Calculated properties

With DFT-r2SCAN, we obtain for a (0 0 1) slab of Ge2MgY2 (P4/mbm, #127) (top layer 2 Y, then MgGe2 and, on the other side, top layer MgGe2, then 2 Y) a mean surface energy of 1.73 J/m² and a mean tensile surface stress averaged over directions of 0.3 N/m. Calculations on rubidium zirconium phosphate (R-3c, #167) with r²SCAN with HSE06 band edges yield a p type limit above valence band of 0.98 eV and a n type limit below conduction band of 1.15 eV. With DFT-r2SCAN, we obtain for the (0001) surface of Ba3Rh2RuO9 (R3m) (ending in half a plane of O over Ru and, on the other side, ending in half a plane of O over Ba) a mean surface energy of 1.59 J/m² and a mean tensile surface stress averaged over directions of 1.0 N/m. Calculations on a (1 0 0) slab of AgSe2Y (P-42_1m, #113) (top layer Se, then YAg, from the bulk band edges) with DFT-r2SCAN yield an ionization potential of 5.98 eV.